Task: estimate the optB88-vdW result for the (100) facet of InMnF₃ (indium manganese fluoride) (Ama2, #40) (slab thickness = 8.1 Å) (remark: not the ground state; doubtful: it includes the strain energy of another functional's geometry).
Answer: surface energy 0.37 J/m2